Simulation summary

At the HSE06 ΔSCF on r2SCAN+rVV10 geometries level, a surface N atom (bonded to 2 H and Si, and to Ti of the adsorbate; level with the adsorbate-free surface's top heavy atom) beside intact adsorbed TiF4 on β-Si3N4(0001) with 6.0 NH2 and 6.0 NH per nm² (coverage 0.67 per nm²) (remark: its lab check passed, but had no case like this) shows a binding energy E_b of the nitrogen 1s level with respect to the vacuum level of the surface without adsorbates (calibrated to one measured line) of 403.32 eV and a N 1s binding energy shift relative to the substrate peak of 2.88 eV. At the r2SCAN+rVV10 level, the etch step *Hf + *NH2 + HF(g) → *Hf-F + NH3(g) (HF turning NH2 into NH3) on aminated monoclinic HfO2(001), with 3.8 bridging NH2 and 3.8 bridging OH per nm² (1.06 nm² cell) (remark: not checked against measurements; a better way to the gas may need less; the surface is metastable, as it has a lower form) shows a desorption energy of the volatile product of 1.24 eV. At the rev-vdW-DF2 level, the reaction Cu(P(CH3)3)(acac)* → Cu(acac)* + P(CH3)3* on Al-terminated θ-CuAl2(001) (acac: acetylacetonate) (remark: the barrier may be far too high, as the path may not begin at the reactant's lowest pose) shows a d(Cu–P) at the transition state for the bond being cleaved of 3.51 angstrom, an absolute value of the transition-state imaginary frequency, frozen slab of 53 cm⁻¹, a net Bader charge of the adsorbate at the transition state of -3.34 e and a zero-point energy correction to the forward activation energy of -0.03 eV. At the r2SCAN ΔSCF on r2SCAN+rVV10 geometries level, a C atom (in C4H14N3Sn; bonded to 3 H and N; one of 4 alike) of the adsorbed product of the step O-Sn(NMe2)3* + NH3 → O-Sn(NH2)(NMe2)2* + HNMe2 (earlier: Sn(NMe2)4 binds at O-H and loses NMe2 as HNMe2) on α-cristobalite SiO2(101) slab with single (Q3) silanols at a coverage of 4.9 nm⁻² (adsorbate coverage of 0.61 per nm²) (remark: not checked against measurements; the product may have lower forms) shows a C 1s binding energy shift with respect to C bound to 3 H and one N in gas-phase TDMASn of 0.37 eV, a ΔBE_initial(C 1s) vs. C bonded to 3 H and N in Sn(NMe2)4(g) of 0.90 eV and a final-state (screening) part of the C 1s shift (relative to C bonded to 3 H and N in gaseous Sn(NMe2)4) of -0.53 eV. At the binary-encounter-Bethe (BEB) theory on Hartree-Fock orbitals with an ωB97M-V threshold level, gaseous SnH2Et (name: ethyldihydridotin) (remark: not checked against measurements) shows a total electron ionization (EI) cross-section maximum of 10.7 Å² and an electron impact energy at maximum σ_ion of 62 eV. According to harmonic transition-state theory on rev-vdW-DF2, the dissociation of Al(acac)Cl2* into Al(acac)Cl* and Cl* on Al/Ni-terminated NiAl(110) (acac: acetylacetonate) (remark: this method missed its lab check on barriers) has a log10 of the forward rate constant in s⁻¹ at 200 °C of 12.5, a log10 of the forward rate constant in s⁻¹ at 300 °C of 12.6, a log10 of the forward rate constant in s⁻¹ at 400 °C of 12.6, a base-10 logarithm of the per-site reverse rate constant in s⁻¹ at 300 °C and unit coverages of 11.1 and a common logarithm of the reaction probability per molecule striking the surface from the gas at 300 °C of 0.0. According to ωB97M-V//ωB97X-D3(BJ), gaseous InH2I (name: dihydridoiodoindium) (remark: not checked against measurements; probably a little low, as the bonds to iodine come out too short) has a vertical first electron affinity of 0.51 eV and a vertical detachment energy (VDE) of the anion of 2.01 eV. According to HSE06 on r2SCAN geometries, a Zn atom (neighbours O at 1.91, 1.99 and 2.06 Å; H at 1.69 Å; nearest metal Zn at 2.89 Å; 1.69 Å from the defect) at an O vacancy holding one H (charge +1; as H on metal; the missing O was bonded to 1 In and 3 Zn; nearest metals Zn at 1.7 Å, Zn at 1.9 Å, In at 2.2 Å, Zn at 2.5 Å and Ga at 3.6 Å) in amorphous oxide with a metal composition of In:Ga:Zn = 1:1:4 (remark: such values missed their lab check; a learned potential made the glass) has a nuclear quadrupole coupling constant C_Q of ⁶⁷Zn of 35.6 MHz and an asymmetry parameter of the nuclear quadrupole interaction of 0.30. According to RPBE + transition-state theory with r2SCAN vibrations, Mo divacancy in Mo (space group Im-3m) (remark: the same calculation in r2SCAN missed its lab check on diffusion in compounds, but not in pure metals) has a lg D of the migrating defect, D in cm² s⁻¹, 300 °C of -12.6. At the PBE0-D3(BJ)//ωB97X-D3(BJ) level, the gas-phase ligand-exchange reaction CuCl + Zn(C2H5)2 → Cu(C2H5) + Zn(C2H5)Cl (remark: not checked against measurements) shows a heat of reaction ΔH at 298 K of -23.8 kJ mol⁻¹. According to LAK on r2SCAN geometries, an O atom (bonded to 2 In and 2 Zn; 2.45 Å from the defect) at an O vacancy holding one H (charge -1; as H on metal; the missing O was bonded to 1 In and 3 Zn; nearest metals In at 1.4 Å, Zn at 1.8 Å, Zn at 2.1 Å, Zn at 2.7 Å and Zn at 3.3 Å) in amorphous oxide of In and Zn in the atomic ratio 1:3 (remark: such values missed their lab check; a learned potential made the glass; it may ionize in a larger cell; metals trap two of the electrons, and in HSE06 such forms are almost never as stable as charge +1; the sign means little, as η is near 1) has a ¹⁷O quadrupole coupling constant (C_Q) of 1.56 MHz. According to a collision-limit estimate on PBE0-D3(BJ), the gas-phase reaction SnCl3(NHMe) → SnCl3 + NHMe (remark: not checked against measurements) has an upper bound on log10(k∞/s⁻¹) at 200 °C of -9.1, an upper bound on log10(k∞/s⁻¹) at 300 °C of -4.3 and an upper bound on log10(k∞/s⁻¹) at 400 °C of -0.8. At the LAK on r2SCAN geometries level, an In atom (bonded to 5 O; to 6 O without the defect; 2.60 Å from the defect) at an O vacancy (charge +2; the missing O was bonded to 3 In and 1 Ga; nearest metals Ga at 2.2 Å, In at 2.2 Å, In at 2.3 Å, In at 2.6 Å and Ga at 3.4 Å) in amorphous InGaZnO4 (remark: such values missed their lab check, which had only other elements; a learned potential made the glass; the sign means little, as η is near 1) shows an indium-115 quadrupolar coupling C_Q of 289 MHz. At the PBEsol + Kubo-Greenwood level, randomly placed interstitial B atoms in Rh (space group Fm-3m) (5.8 per 100 lattice sites, atoms at rest, averaged over directions) (remark: not checked against measurements) shows a ρ_res of 8.5 μΩ-cm and a specific residual resistivity of the defects ρ_0/c of 1.5 μΩ cm per % of sites. According to B2GP-PLYP-D3(BJ)//ωB97X-D3(BJ), the gas-phase dissociation Si(NMe2)3(OiPr) → Si(NMe2)3 + OiPr (remark: not checked against measurements) has a ΔE_diss(0 K) of 5.29 eV. At the ωB97M-V//ωB97X-D3(BJ) level, the gas-phase ion-pair formation e⁻ + c-C4F8 → c-C4F7⁺ + F⁻ + e⁻ (parent molecule: octafluorocyclobutane) (remark: not checked against measurements) shows a 0 K thermochemical limit for the reaction of 11.59 eV. According to ωB97M-V//ωB97X-D3(BJ), the dissociation of TeH(SiH3) into Te(SiH3) and H in the gas phase (remark: not checked against measurements) has a ΔE_diss(0 K) of 2.68 eV. At the DD-PBE0 on HSE06 geometries level, interstitial cobalt (Co_i) in 4H-SiC (space group P63mc) (4H polytype, charge +1, spin 1, about C3v symmetry, nucleus: Si with 4 C at 1.86 to 1.93 Å and 1 Co at 2.52 Å, 2.52 Å from the atom with the most spin, mean of 3 alike) (remark: the isotropic part lacks core polarization) shows a ²⁹Si Fermi contact term of -7.13 MHz and a ²⁹Si dipolar hyperfine coupling T (A∥ = a_iso + 2T) of -0.84 MHz. According to transition-state theory on rev-vdW-DF2//r2SCAN+rVV10, the reaction [C4H9S]* + RuCp2 → C5H5* + [C4H9S]Ru(C5H5) (RuCp2 = bis(cyclopentadienyl)ruthenium) at a full inhibitor layer of butanethiol (bound by BuSH → C4H9S* + ½ H2; 5.6 per nm²), less one molecule per cell, on bare TiN(100) (1.78 nm² cell, gas at 10 Pa) (remark: not checked against measurements; from a constrained structure, not a true saddle; the reference layer relaxed to a lower form; with estimated vibrations) has a log10[k(250 °C)/s⁻¹] for the adsorbed precursor state reacting of -31.7. According to r2SCAN+rVV10, methoxo(methyl)bis(methylcyclopentadienyl)hafnium adsorbed on a full inhibitor layer of butanal (bound by butanal → C4H7O* + ½ H2; 4.0 per nm²), less one molecule per cell, on bare W(110) (1.48 nm² cell) has a closest approach of the molecule's C to any inhibitor H atom of 2.47 angstrom, a Hf height of the precursor above the pristine layer's top heavy atom of 1.3 angstrom and a net Bader charge of the adsorbed molecule of 0.01 e. According to r2SCAN-D4/SMD//B3LYP-D4, the aqueous cleavage of the In-Sb bond of InCl2(H2O)-SbH2 (a cluster model of InSb) by HCl (3 further explicit waters, etchant at 1 mol/L, its parts already together, an alternative to the lowest path found, a path on which the metal first binds the new group) (remark: this method missed its lab check; the metal has fewer neighbors than in many solids, so may react far more easily than its film; the metal may hold too few waters; ωB97M-V's barriers on metals are below measured ones) has an overall free-energy barrier ΔG‡ (25 °C, largest climb from the reactants or any earlier minimum) of 81.3 kJ mol⁻¹. According to r2SCAN+rVV10, one aluminum atom on an unsupported 1T-phase SnS2 monolayer with one sulfur vacancy on the upper side (remark: not checked against measurements; may not be converged; a trap on the path costs more to leave; from below, a trap on the path costs more to leave; the highest hop lies on one face, not in the crossing) has an out-of-plane diffusion barrier across the sheet from the top side, from the landing site of 0.92 eV and an E_b(bottom→top) through the sheet, referenced to the landing site of 2.58 eV. At the r2SCAN+rVV10 level, the reaction [C2H5O]* + Ru(tmm)(CO)3 → [C2H5O]Ru(tmm)(CO)2* + CO (Ru(tmm)(CO)3 = tricarbonyl(trimethylenemethane)ruthenium) at a full inhibitor layer of ethanol (bound by EtOH + OH* → C2H5O* + H2O; 5.4 per nm²), less one molecule per cell, on a-Al2O3 slab with 7.2 surface OH per nm² (cell footprint 1.11 nm²) (remark: not checked against measurements; a spectator ligand has slipped on or left its metal; from a constrained structure, not a true saddle; one patch of a glass that a learned potential made; the slab has a lower form; the true top may be higher) shows an E_TS relative to the separated reactants of 1.60 eV and a barrier height measured from the adsorbed state of 2.34 eV. According to PBEsol ΔSCF on r2SCAN+rVV10 geometries, a Mg atom (in HMgO; bonded to O, and to 3 O of the surface) of the adsorbed product of the step O-Mg(C5H5)* + H2O → O-Mg(OH)* + CpH (earlier: MgCp2 binds at O-H and loses Cp as CpH) on hydroxylated MgO(111), with 13.1 bridging OH per nm² (coverage 1.09 per nm²) (remark: not checked against measurements; the product may have lower forms) has a core-level Mg 2p3/2 binding-energy shift (relative to Mg bonded to 10 C in gaseous MgCp2) of -4.26 eV. At the r2SCAN+rVV10 + transition-state theory with a kT/h prefactor level, an O vacancy near the interface of amorphous SiO2 on amorphous InGaZnO4 (model 2) (1.8 Å into the amorphous SiO2 from interface 1, total charge 0, reaction: Si-Si + H2O → Si-OH + H-Si) (remark: one path at one site in one model; the bonds that change differ from those named; may include a change elsewhere in the stack; more than one step, with one saddle converged; not checked against measurements) shows a log10 of the zero-point-energy-corrected forward reaction frequency in Hz (s⁻¹) at 125 °C of 8.6, a log10 of the zero-point-energy-corrected forward reaction frequency in Hz (s⁻¹) at 400 °C of 10.6, a base-10 logarithm of the reverse rate constant (s⁻¹) including zero-point energy at 125 °C of -21.1 and a base-10 logarithm of the reverse rate constant (s⁻¹) including zero-point energy at 400 °C of -7.0. At the optB88-vdW//rev-vdW-DF2 level, the dissociation of adsorbed MoOCl4 into adsorbed MoCl4 and O on Mo-covered, Si-terminated tetragonal MoSi2(112) (19.4 Mo nm⁻²) (1.24 nm² of surface per periodic cell) (remark: the same calculation in rev-vdW-DF2 missed its lab check on clean surfaces' barriers; the barrier may be far too high, as the path may not begin at the reactant's lowest pose; the surface itself rearranges; the layer rearranges into a lower form than its reference; only an estimate, as no saddle converged; the clean surface's value is doubtful) shows a transition-state destabilization relative to the clean surface, both energies referenced to the gas (positive = less stable) of -4.55 eV. At the B2GP-PLYP-D3(BJ)//ωB97X-D3(BJ) level, the gas-phase dissociative ionization e⁻ + IrMeCl3 → IrMeCl2 + Cl⁺ + 2 e⁻ (remark: not checked against measurements) shows a 0 K thermochemical limit for the reaction of 15.34 eV. At the scalar-relativistic ωB97M-V level, an isolated system of one neutral sulfur atom and one neutral indium atom (pair energy minus the sum of the isolated-atom energies, lowest state found) (remark: not checked against measurements; the basis may hold a barely bound electron too tightly) shows an interatomic potential at 0.45 Å of 1938.9 eV. According to LAK on r2SCAN geometries, an O atom (bonded to 1 In, 1 Ga and 1 Zn at 1.83 to 2.16 Å) in amorphous oxide with a metal composition of In:Ga:Zn = 1:3:2 (quenched sample no. 2, free of defects) (remark: such values missed their lab check; a learned potential made the glass) has a ¹⁷O quadrupole coupling constant (C_Q) of 4.40 MHz. At the RPBE level, a Si dangling bond (backed by three Si) near the interface of HfSiO4 on Si(001) (0.6 Å into the Si from interface 1, the upper (001) face of Si against HfSiO4, total charge 0, reaction: Si• + H2O → Si-OH + H) (remark: one path at one site in one model; the released atom ends up bonded, not free; an end point may not be fully relaxed; the path dips below its end; the products have a lower arrangement; not checked against measurements) shows an energy change from the isolated neutral dangling bond and gaseous H2O to the final state of 0.60 eV. According to r2SCAN+rVV10, the etch step (*O)(*Si)(*SiH)SiH + H2O2(g) → (*O)(*Si)SiH(OH) + *SiH(OH) (H2O2 breaking the Si-Si dimer bond; O inserted in one of its back bonds) on Si(100)-(2×1):H with one H on each dimer atom (simulation cell with a 1.18 nm² cross-section parallel to the surface) has a ZPE correction to the reaction energy (separated reactants → product) of 0.07 eV. At the ωB97X-D3(BJ) level, gaseous Lu(OH)3⁺ (doublet, cation of: trihydroxolutetium) shows a vibrational zero-point energy of 1.014 eV, a minimum harmonic frequency ω_min of 96 cm⁻¹ and a maximum harmonic vibrational wavenumber of 3964 cm⁻¹.